Within PET-OMATPES scaled to r2SCAN, in a cluster expansion on structures that the potential relaxed and DFT didn't, La2YbTh2 (space group R-3m) (pair: La Th) is found to have a disordering temperature by a learned potential's cluster expansion, scaled to DFT of 697 K, a temperature of full disorder by a learned potential's cluster expansion, scaled to DFT of 3939 K, a share of antisites at 1000 K by a learned potential's cluster expansion, scaled to DFT of 27.8 % and an ordering energy by a learned potential's cluster expansion, scaled to DFT of 36 meV per atom.
Ba2FeNbO6 (space group P4/mmm) was studied in DFT (r2SCAN), where its mean electron mass equals 0.47 electron masses.
delafossite CuRhO2 (space group R-3m) (temperature: 300) was studied in DFT (r2SCAN), where its lattice thermal conductivity in its best direction at 300 K by the Boltzmann equation in r2SCAN equals 80.32 W/(m K), its mean lattice thermal conductivity with one isotope of each element at 300 K by the Boltzmann equation in r2SCAN equals 82.86 W/(m K), its share of the heat-carrying phonons' scattering that is by four-phonon collisions at 300 K by the Boltzmann equation in r2SCAN equals 19 %, its free path beyond which half of the heat is carried at 300 K by the Boltzmann equation in r2SCAN equals 111.6 nm and its rise in the lattice thermal conductivity in r2SCAN at 300 K with one isotope of each element equals 3.6 %.
YSnTe2Se2 (space group P4/nmm) was studied in r2SCAN+rVV10, where its density equals 6.26 g/cm³, its energy above competing phases equals 55 meV/atom, its cohesive energy equals 4.02 eV/atom and its states at Fermi level equals 0.15 per eV per atom.